Computed values

freestanding (001)-oriented Hf$_{0.5}$Zr$_{0.5}$O$_{2}$ thin film 6 cation layers thick, cut from the ferroelectric orthorhombic Pca2_1 phase, polar axis c, Hf and Zr in alternate planes, with 2 × (F⁻ added on the positive face and O replaced by F on the negative face) per 26 Å² cell, faces named by its polarization as cut by one-shot HSE06 on r²SCAN+rVV10 orbitals and geometries (remark: not checked against measurements) => ΔE$_{bulk}$ of the parent phase relative to the m-phase (P21/c) 66.7 meV per cation